Calculated properties

BiCrF5 (space group C2/c, monoclinic) / DFT-HSE06 / calculated least direct gap 3.48 eV / calculated band gap with spin-orbit coupling 2.87 eV
SrMgIn2 (space group P4/mmm, tetragonal) / DFT-r2SCAN / quadrupole coupling size (Mg) 0.997 MHz / highest NQR line (Mg) 0.299 MHz / field gradient Vzz (In) -7.46 ×10²¹ V/m² / field gradient's asymmetry (In) 0.00 / quadrupole coupling size (In) 139 MHz / highest NQR line (In) 23.2 MHz
L12 ytterbium trialuminide / DFT-r2SCAN / interband ε2 (0.5 eV) 39 / interband ε2 (0.75 eV) 78 / interband ε2 (1 eV) 42 / interband ε2 (1.25 eV) 29 / interband ε2 (1.5 eV) 26 / interband ε2 (2 eV) 34
Ti6NiCu (space group I4/mmm, tetragonal) / DFT-r2SCAN / mean Bader charge (Ti) 0.44 e / mean Bader charge (Ni) -1.41 e / mean Bader charge (Cu) -1.22 e
Cs2Ni3CoF12 (space group C2/m, monoclinic) / r2SCAN+U / nearest neighbours (Co–F) 1.91 Å / nearest neighbours (Ni–F) 1.92 Å / nearest neighbours (Cs–F) 3.12 Å
MgGaON (space group Pca21, orthorhombic) / DFT-r2SCAN / field gradient Vzz (Mg) -0.82 ×10²¹ V/m² / field gradient's asymmetry (Mg) 0.56 / quadrupole coupling size (Mg) 3.95 MHz / highest NQR line (Mg) 1.12 MHz / field gradient Vzz (Ga) 8.12 ×10²¹ V/m² / field gradient's asymmetry (Ga) 0.02
Sr2CaNi7B2 (space group R-3m) / DFT-r2SCAN / shear modulus 48.9 GPa / Young's modulus 126 GPa / Poisson ratio 0.29 / density 6.41 g/cm³ / hydrostatic bulk modulus 101 GPa / universal anisotropy index 0.22
barium bromide iodide (BaIBr) (space group Pnma, orthorhombic) / r2SCAN+rVV10 shifted to the HSE06 gap / refractive index at 589 nm (along a) 2.03 / refractive index at 589 nm (along b) 2.04 / refractive index at 589 nm (along c) 2.03
Nb3IBr7 (space group P3m1, trigonal) / r2SCAN+rVV10 / volume 27.7 Å³/atom
Mo2Ir2PtB5 (space group Imm2, orthorhombic) / DFT-r2SCAN / permittivity at 633 nm (ε1) 1.6 / permittivity at 633 nm (ε2) 21
RbCaFe2Cl8 (space group C2/m, monoclinic) / r2SCAN+U+rVV10 / net moment 0.75 μB/atom
LiAg2Br2Cl (space group Cmc21, orthorhombic) / DFT-HSE06 / calculated least direct gap 3.42 eV / calculated band gap with spin-orbit coupling 3.38 eV